Calculated properties

formula  space group  case  functional  defect formation energy E$_{f}$ (E$_{F}$ at midgap, most favorable chemical potentials) [eV]
KLaCr2O8  P21/c  P on Cr's site  the study of a defect (r²SCAN, against HSE06's band edges)  1.89
Ge4Se9  Pca21  In on Ge's site  the study of a defect (r²SCAN+rVV10, against HSE06's band edges)  0.49